Computed values

Formula & Space group & Case & Method & Remark & Result \\
\hline
methylated silica glass (SiCOH) with three Si atoms for every two methyl groups (simulation cell Si27C18O45H54) & - & one H2 molecule, guest in the most stable position of one cell, its centre 2.69 Å from the nearest atom of the empty glass, nearest guest–host pair H–H at 2.53 Å & r2SCAN+rVV10 & not checked against measurements; the glass is a bond-switching model & ΔE_sol (free gas → dissolved state, negative if exothermic) -0.10 eV; E_sol(with ZPE) − E_sol(without ZPE) 0.06 eV \\
BPSG (Si28B6P4O75 model, Si:B:P = 14:3:2) & - & one Ar atom, most favorable site in one cell, center to nearest glass atom 3.11 Å before insertion, shortest contact after insertion 3.14 Å for Ar–O & r2SCAN on r2SCAN+rVV10 geometries & not checked against measurements; the glass is a bond-switching model & ΔE_sol (free gas → dissolved state, negative if exothermic) -0.02 eV \\
TiAl3 (titanium trialuminide) & I4/mmm, #139 & Na on the Al site, most favorable crystallographically distinct site & optB86b-vdW on r2SCAN geometries & not checked against measurements & dissolution energy of Na with elemental bulk Na and Al as reference states 2.50 eV \\
Ni atom inserted into amorphous CaMgSi2O6 & - & in the 0 charge state, mean over the most stable site of each cell & PBEsol on r2SCAN geometries & not checked against measurements; a learned potential made the glass & solution energy referenced to bulk Ni 2.22 eV; solution energy relative to an isolated Ni atom -3.24 eV \\
ZrB2 (zirconium boride) & P6/mmm, #191 & Al on the Zr site, chemical-potential range limited by precipitation of the pure elements or by vacancies forming spontaneously, without other compounds as competing phases & PBEsol on r2SCAN geometries & not checked against measurements; may not be converged with the cell's size & defect formation energy of dissolved Al, Zr-rich chemical potentials, bulk Al reference 3.56 eV; defect formation energy of dissolved Al, B-rich chemical potentials, bulk Al reference 0.32 eV \\
TaN (tantalum(III) nitride) & P-6m2, #187 & Si on the N site & r2SCAN & not checked against measurements; may not be converged with the cell's size & solution energy of Si relative to bulk Si and N2 6.22 eV \\
Cu atom inserted into amorphous InGaZnO4 & - & q = +1, EF = Eg/2 above the VBM, average of the lowest-energy sites of all cells & PBEsol on r2SCAN geometries & not checked against measurements; a learned potential made the glass & solution energy referenced to bulk Cu -0.57 eV; solution energy relative to an isolated Cu atom -4.64 eV \\
Co atom inserted into amorphous Si3N4 & - & q = -1, EF = Eg/2 above the VBM, average of the lowest-energy sites of all cells & HSE06 on r2SCAN geometries & not checked against measurements; a learned potential made the glass; the guest binds to a flaw of the glass in some cells; this method may prefer other sites & solution energy relative to an isolated Co atom -1.91 eV \\
fluorosilicate glass (SiOF) with 7% F (modelled as Si36F8O68) & - & one He atom, at one cell's lowest site, centred 3.01 Å from the nearest atom of the undisturbed glass, closest contact He to F 3.01 Å & r2SCAN on r2SCAN+rVV10 geometries & not checked against measurements; the glass is a bond-switching model & ΔE_sol (free gas → dissolved state, negative if exothermic) -0.01 eV \\
an extra Ru atom in organosilicate glass (SiCOH) with two methyl groups to three Si & - & charge 0, mean over cells' lowest sites & r2SCAN+rVV10 on r2SCAN geometries & not checked against measurements; the glass is a bond-switching model & solution energy referenced to bulk Ru 4.29 eV; solution energy relative to an isolated Ru atom -2.38 eV \\
a-Al2O3 & - & one H2 molecule, most favorable site in one cell, center to nearest glass atom 2.08 Å before insertion, shortest contact after insertion 2.00 Å for H–O & rev-vdW-DF2 on r2SCAN+rVV10 geometries & not checked against measurements; a learned potential made the glass & ΔE_sol (free gas → dissolved state, negative if exothermic) 0.26 eV \\
CoAl & Pm-3m & Cl trapped at a vacancy of Co, Cl next to 8 Al and 5 Co, including the vacancy's formation, Cl taken from HCl with release of H2, removed Co referred to the pure element & PBEsol on rescaled r2SCAN geometries & not checked against measurements; run without spin, though r2SCAN would give the crystal moments & solution energy without ZPE correction 5.00 eV; ZPE-corrected solution energy (ZPE from r2SCAN) 4.99 eV \\
Cu atom inserted into amorphous In2O3 & - & q = +1, EF = Eg/2 above the VBM, average of the lowest-energy sites of all cells & DD-PBE0 on r2SCAN geometries & not checked against measurements; a learned potential made the glass; charge or spin leaves the guest in some cells; an electronic state is unsure & solution energy relative to an isolated Cu atom -3.86 eV \\
NbAl3 (niobium trialuminide) & I4/mmm, #139 & bound H–vacancy pair, with the vacancy on the Nb site,, Nb vacancy creation plus H insertion beside 4 Al, chemical potentials set by H2 gas and pure niobium & r2SCAN+rVV10 on rescaled r2SCAN geometries & not checked against measurements & solution energy without ZPE correction 3.09 eV; ZPE-corrected solution energy (ZPE from r2SCAN) 3.08 eV \\
Ti3SiC2 (titanium carbosilicide) & P6_3/mmc, #194 & interstitial Ru & RPBE on r2SCAN geometries & not checked against measurements & solution energy of Ru relative to bulk Ru 0.67 eV \\
low-k organosilicate glass (SiCOH) with a 1:3 CH3:Si ratio (Si30C10O55H30 supercell) & - & one Xe atom, most favorable site in one cell, center to nearest glass atom 3.11 Å before insertion, shortest contact after insertion 3.24 Å for Xe–H & rev-vdW-DF2 on r2SCAN+rVV10 geometries & not checked against measurements; the glass is a bond-switching model & ΔE_sol (free gas → dissolved state, negative if exothermic) -0.41 eV \\